DFT results

Task: estimate the r2SCAN+U result for monoclinic Fe(SeO₃)F [#14].
Answer: mean atomic spin moment of iron including its induced spin density 5 μ_B